Computed values

With r2SCAN, we obtain for MoTiC in No. 156 a density of states within about 0.2 eV of the Fermi level of 0.456 states/eV per atom, a mean Fermi velocity of 2.039 10⁵ m/s, a Drude plasma energy (mean over directions) of 1.702 eV, a Drude plasma energy (in the basal plane) of 1.621 eV, a Drude plasma energy (along c) of 1.855 eV and a resistivity times mean free path, ρλ (mean over directions) of 33.97 10⁻¹⁶ Ω m².
With PBE, we obtain for WNb2CN2 in No. 156 a density of states within about 0.2 eV of the Fermi level of 0.190 states/eV per atom.